Calculations on the band of the O-H stretch of OH bonded to Hf and Si (one mode per cell) at the reacting site before the step Hf-O-H* + HfCl4 → Hf-O-HfCl3* + HCl (earlier: HfCl4 binds at O-H and loses Cl as HCl, then H2O replaces the grafted group's Cl with OH, releasing HCl (three times)) on α-cristobalite SiO₂(101) with a single-silanol density of 4.9 nm⁻² (cell area 1.6 nm²) with rev-vdW-DF2 (remark: not checked against measurements) yield an out-of-plane IR intensity per cell of 13 km/mol.
Calculations on the band of the rock of SiH2 bonded to C and Ge (mixed with the rock of CH3 bonded to Si; one mode per cell) at the reacting site after the step SiH3CH3(g) → SiH2CH3* + H* (at neighbouring atoms of two dimers in one row (bare Ge and bare Ge)) on clean, 2×1-reconstructed (001) face of silicon (cell area 2.4 nm²) with rev-vdW-DF2 (remark: not checked against measurements; the product may have lower forms) yield an out-of-plane IR intensity per cell of 0.0 km/mol.
With rev-vdW-DF2, we obtain for the band of the O-H stretch of OH bonded to two Zr (5 modes per cell) at the reacting site before the step O-H* + HfCl4 → O-HfCl3* + HCl on hydroxylated monoclinic ZrO2(-111), with 4.5 bridging OH per nm² (1.3 nm² cell) (remark: not checked against measurements) an out-of-plane IR intensity per cell of 35 km/mol.
Calculations on the band of the symmetric N-H stretch of hydrogen-bonded NH2 bonded to Si (the lower in wavenumber of 2 such; 2 modes per cell) at the reacting site after the step N-MoF5* + NH3 → N-MoF4(NH2)* + HF (earlier: MoF6 binds at N-H and loses F as HF; one surface proton had also moved) on β-Si₃N₄(0001) functionalized with NH₂ at 6.0/nm² and NH at 6.0/nm² (cell area 1.5 nm²) with rev-vdW-DF2 (remark: not checked against measurements; the product may have lower forms) yield an out-of-plane IR intensity per cell of 13 km/mol.
With r2SCAN+rVV10, we obtain for the band of the rock of SiH2 bonded to two Si (mixed with the wag of H bonded to two Si; motion of the slab's own bonds; the higher in wavenumber of 2 such; one mode per cell) at the reacting site after the step Si2H6(g) → Si2H5* + H* (at the two atoms of one dimer (bare Si and bare Si)) on clean Si0.75Ge0.25(001)-2×1 (cell area 2.4 nm²) (remark: not checked against measurements; this method's intensities are noisy on Si and Ge, and weak ones by twofold or more; the product may have lower forms) an out-of-plane IR intensity per cell of 1.9 km/mol.
Calculations on the band of the rock of CH3 bonded to Si (mixed with the antisymmetric Si-C stretch of CH3 bonded to Si; the 2nd highest in wavenumber of 3 such; 2 modes per cell) at the reacting site after the step SiMe3(NMe2) → SiMe3* + NMe2* on adsorbate-free α-Al₂O₃(0001) (cell area 1.4 nm²) with DFT (PBEsol) (remark: not checked against measurements; the product may have lower forms; rough, from few k-points) yield an infrared band strength per cell, summed over the two in-plane axes of 220 km/mol.
With r2SCAN+rVV10, we obtain for the band of the bend of CH bonded to two C (mixed with the skeletal bend at C bonded to two C and N; the 8th highest in wavenumber of 8 such; one mode per cell) at the reacting site after the step aniline → NHPh* + H* (aniline dissociates at a bond to H) on bare copper (111) substrate (cell area 0.9 nm²) (remark: not checked against measurements; the product may have lower forms) an out-of-plane IR intensity per cell of 11 km/mol.
With r2SCAN+rVV10, we obtain for the band of the Ga-H stretch of GaH bonded to three N (9 modes per cell) on GaN(0001), with H on three in four of the top Ga atoms (cell area 1.0 nm²) (remark: not checked against measurements; the slab has an unscreened polarization field) an out-of-plane IR intensity per cell of 260 km/mol.
With r2SCAN+rVV10, we obtain for the band of the bend of OH bonded to Hf (the higher in wavenumber of 2 such; one mode per cell) at the reacting site after the step O-H* + HfI4 → O-HfI3* + HI on (1̄11) facet of monoclinic HfO₂ hydroxylated to 2.3 terminal and 2.3 bridging OH sites per nm² (cell area 1.3 nm²) (remark: not checked against measurements; the product may have lower forms) an out-of-plane IR intensity per cell of 0.7 km/mol.
Calculations on the band of the Ge-O stretch of OH bonded to Ge (2 modes per cell) at the reacting site before the step O-H* + HfCl4 → O-HfCl3* + HCl on OH/H-terminated Ge(100)-(2×1) (one of each per dimer, all OH on the same side of the dimer row) (cell area 1.3 nm²) with rev-vdW-DF2 (remark: not checked against measurements) yield an out-of-plane IR intensity per cell of 54 km/mol.
Calculations on the band of the symmetric Mo-O stretch of O bonded to Mo (one mode per cell) at the reacting site after the step C-H* + MoO2Cl2 → C-MoO2Cl* + HCl on diamond(111) with each topmost C atom bonded to one H atom (cell area 0.9 nm²) with rev-vdW-DF2 (remark: not checked against measurements; the product may have lower forms) yield an out-of-plane IR intensity per cell of 15 km/mol.
Calculations on the band of the Mo-O stretch of O bonded to Mo (one mode per cell) at the reacting site after the step O-H* + MoO2Cl2 → O-MoO2Cl* + HCl on hydroxylated wurtzite ZnO(0001), with 5.6 bridging OH per nm² (1.1 nm² cell) with rev-vdW-DF2 (remark: not checked against measurements; the slab has an unscreened polarization field; the product may have lower forms) yield an out-of-plane IR intensity per cell of 100 km/mol.
With r2SCAN+rVV10, we obtain for the band of the bend of OH bonded to two Ta (the higher in wavenumber of 2 such; one mode per cell) on Ta₂O₅ (amorphous, surface OH: 4.7 nm⁻²) (cell area 1.3 nm²) (remark: not checked against measurements; one small patch, and a learned potential made the glass) an out-of-plane IR intensity per cell of 6.1 km/mol.
Calculations on the band of the free N-H stretch of weakly hydrogen-bonded NH2 bonded to Al and N (one mode per cell) at the reacting site after the step N2H4(g) → N2H3* + H* (at two bonded surface atoms (bare Al and bare N)) on clean AlN(10-10) (cell area 1.2 nm²) with DFT (PBEsol) (remark: not checked against measurements; the product may have lower forms; rough, from few k-points) yield an infrared band strength per cell, summed over the two in-plane axes of 7.4 km/mol.